Simulation summary

MoWPt4Ni3 [No. 8] by rMS-RPBEl (remark: doubtful: it includes the strain energy of another functional's geometry) -> enthalpy of formation -0.29 eV atom⁻¹